Simulation summary

Formula & System & Method & Remark & Result \\
\hline
fluorinated α-Al2O3(0001), with 10.2 F per nm² & reaction Al* + F* + Hhfac(g) → Al(hfac)* + HF(g) at a top Al atom (originally bonded to 3 F and 3 O), in a rebuilt form of the surface, 1.37 nm² cell & rev-vdW-DF2//r2SCAN+rVV10 & not checked against measurements; the starting site has a lower form; the surface has many rebuilt forms, and lower ones may exist & reaction energy of the ligand's uptake -0.89 eV \\
Al2O3 on cation-terminated In0.5Ga0.5As(001) & Ga atom (bonded to 1 O at 1.80 Å and 2 As at 2.42 to 2.50 Å; 0.0 Å from the defect's centre; 0.9 Å into the In0.5Ga0.5As from the interface) at a Ga dangling bond (backed by two As and one O) (charge +1; 0.9 Å into the In0.5Ga0.5As from the interface) in a stack & HSE06 & one small model of the interface; the alloy is an ordered stand-in & ground-state IAO charge of Ga 0.62 e \\